With HSE06, we obtain for Mg2AlSi2 in Immm, No. 71 (under uniaxial strain of +0.8% in the [010] direction) a D(E) averaged from about 0.2 eV below to about 0.2 eV above E_F of 0.285 states/eV per atom, a ΔE vs. the undeformed cell of 0.492 meV atom⁻¹ and a longitudinal stress in uniaxial tension (+) or compression (−) of 1.257 GPa.